1. Hf3NbPd8 in Immm, no. 71: DFT (PBEsol) incompressibility 188 GPa
2. MgHg2SSe2 in P3m1, no. 156: DFT (r2SCAN) lowest q = 0 optical phonon frequency ν_opt (minus sign if imaginary) -86.72 cm⁻¹
3. TaMoC2 in P-6, no. 174: PET-MAD-S 1.6 (machine-learned potential) lowest q = 0 optical phonon frequency ν_opt (minus sign if imaginary) 132.1 cm⁻¹
4. SnCd2Te3 in Ama2, no. 40: PET-OMat-S (machine-learned potential) incompressibility 43 GPa
5. Sc3Tl2InS6 in C2/m, no. 12: r2SCAN+rVV10 theoretical E_gap 0.81 eV
6. Ti4GePN2 in P-6m2, no. 187: PET-OMat-S (machine-learned potential) second-order elastic constant C44 133.1 GPa, polycrystalline Poisson's ratio ν (Hill average) 0.268, longitudinal sound velocity vl (polycrystalline) 7.514 km s⁻¹, transverse elastic wave velocity in the polycrystal 4.232 km s⁻¹, ΘD (elastic) 602.2 K
7. Sn3SiGe4 in Cm, +1.5% uniaxial strain along [001]: DFT (r2SCAN) lattice constant a 14.10 Å, b-axis lattice constant 4.201 Å, unit-cell parameter c 7.457 Å, mass density 5.147 g/cm^3, average nearest-neighbor distance 2.539 Å, minimum first-shell distance around Ge 2.473 Å
8. ordered TlI0.5Cl0.5 in Amm2, no. 38, +1% equibiaxial strain in (001), other strain components zero: optB88-vdW theoretical E_gap 1.66 eV